Simulation summary

According to DFT-PBEsol, SnSiO4 in P21 has a density of 3.971 g/cm³, a mean distance to the nearest neighbour of 1.745 Å, a lattice constant a of 5.330 Å, a lattice constant b of 4.237 Å, a lattice constant c of 7.807 Å and a β of the conventional cell of 90.08 °.

At the DFT-PBEsol level, TaNbO5 in Pmc21, No. 26 (-1.5% [100] uniaxial strain) shows a lattice constant a of 3.728 Å, a lattice constant b of 7.339 Å, a lattice constant c of 6.222 Å, a density of 6.903 g/cm³, a mean distance to the nearest neighbour of 1.931 Å and a shortest distance from O to its first shell of neighbours of 1.896 Å.

According to DFT-PBEsol, LiIrIn2 in Fm-3m, No. 225 has a bulk modulus of 119 GPa.

According to DFT (r2SCAN), SrPbCl4 in R-3m has a mean electron mass of 0.78 electron masses.